Computed values

[r2SCAN+rVV10] film of YSF(10-10) on tetragonal BaTiO3(100), fit 2: work of separation = 0.593 J/m², shortest nearest-neighbor distance across the interface = 2.18 angstrom, interface dipole (ID) = 0.130 eV
[r2SCAN+rVV10] film of RbDyS2(0001) on Ag2BaSnS4(010): work of separation = 0.240 J/m², shortest nearest-neighbor distance across the interface = 3.49 angstrom, interface dipole (ID) = -2.40 eV
[r2SCAN+rVV10] film of VP(10-10) on Cu(100), fit 3: work of separation = 2.59 J/m², shortest nearest-neighbor distance across the interface = 2.18 angstrom, V_CPD = 0.245 eV
[r2SCAN+rVV10] film of SrNb6O16(010) on As2Te3(001): work of separation = 0.616 J/m², shortest nearest-neighbor distance across the interface = 1.78 angstrom, interface dipole (ID) = 0.497 eV
[r2SCAN+rVV10] film of CdTe(100) on CaO(100): work of separation = 0.578 J/m², shortest nearest-neighbor distance across the interface = 2.26 angstrom, interface dipole (ID) = 1.68 eV
[r2SCAN+rVV10] film of Mo2C(010) on HoRh(110): work of separation = 3.56 J/m², shortest nearest-neighbor distance across the interface = 2.04 angstrom
[r2SCAN+rVV10] I4/mmm TiAl3(101) on R3m Sb2TeSe2(0001) (remark: this method failed a lab check: work of separation): work of separation = 1.63 J/m²
[r2SCAN+rVV10] film of ZrSe3(001) on Si(110): work of separation = 0.797 J/m², shortest nearest-neighbor distance across the interface = 2.44 angstrom, interface dipole (ID) = 0.0777 eV